When W substituting for V in B2 VRu in Pm-3m (1 in 16) is calculated with DFT (r2SCAN), the substitution energy is 1.1 eV. When a neutral Kr interstitial in BaCa in R-3m (32-atom cell, Ca-rich) is calculated with hybrid DFT (HSE06) (remark: doubtful: it includes the strain energy of another functional's geometry), the formation energy is 1.9 eV. We ran hybrid DFT (HSE06) on the (11-20) surface of Cd2Zn2S3Se in R3m (6.0 Å film) and found that its mean distance to the nearest neighbour is 2.382 Å, its distance between the film's outermost nuclei is 4.428 Å and its shortest distance between two atoms is 2.263 Å. We ran SCAN+rVV10 on the Rh2NbCa(110) surface in P4/mmm (11.1 Å film) and found that its work function is 3.6 eV. When wurtzite-stannite CdCu2SiS4 is calculated with hybrid DFT (HSE06), the calculated widest gap near the Fermi level is 2.337 eV and the calculated gap between filled and empty levels is 2.337 eV. As measured, it has a band gap of 2.45 eV (wurtz-stannite, 300 K, indirect). When a neutral Co vacancy in ScFeCo2C in P4/mmm (30-atom cell) is calculated with HISS, the density of states within about 0.4 eV of the Fermi level is 0.174 states/eV per atom, the spin polarisation near the Fermi level is -23.95 %, the net spin moment of the cell is 30.13 μB and the largest spin moment on one atom is 2.794 μB. When BiPdSe in P2_13 is calculated with PET-MAD-S 1.6 (machine-learned potential), the volume is 23 Å³/atom. We ran DFT (PBEsol) on AuRuNb in Cmcm and found that its density of states within about 0.2 eV of the Fermi level is 0.504 states/eV per atom, its shear modulus (Hill average) is 70.26 GPa, its Young's modulus (Hill average) is 190.4 GPa, its Poisson's ratio (Hill average) is 0.355, its longitudinal speed of sound in a polycrystal is 4.802 km/s and its transverse speed of sound in a polycrystal is 2.276 km/s. When an ultrathin sheet of NbZrHfS6 in P312 (2 layers) is calculated with vdW-DF-cx, the density of states within about 0.2 eV of the Fermi level is 0.501 states/eV per atom. When the Bi6Y5La(010) surface in C2/m (6.7 Å film) is calculated with DFT (PBEsol), the density of states within about 0.2 eV of the Fermi level is 0.629 states/eV per atom. We ran rVV10 on an ultrathin sheet of BiSeBr (bismuth selenobromide) in P3m1 (2 layers) and found that its hole mass (harmonic mean over directions) is 1.254 m_e. When In_Hf in a sheet of HfSHBr (1 in 9) is calculated with DFT (PBEsol) (remark: doubtful), the net spin moment of the cell is 0.497 μB and the largest spin moment on one atom is 0.027 μB.